Calculated properties

Within r²SCAN+U, SrUO3 in Pnma is found to have a density-of-states mass of conduction electrons of 1.5 m0, an electron effective density of states (Nc) at room temperature of 4.7e+19 cm^-3, a CB1–CB2 separation within the CBM spin channel of 0.02 eV, an energy offset to the CBM of the other spin channel of 0.96 eV, a mh* of 3.3 m0 and a valence band DOS mass of 1.9 m0.

MnInSnCl5 in C2/c was studied in r²SCAN+U+rVV10, where its density-of-states mass of conduction electrons equals 1.8 m0, its electron effective density of states (Nc) at room temperature equals 6.3e+19 cm^-3, its CB1–CB2 separation within the CBM spin channel equals 0.13 eV, its mh* equals 2.6 m0, its valence band DOS mass equals 3.9 m0 and its VB effective density of states at room temperature equals 1.9e+20 cm^-3.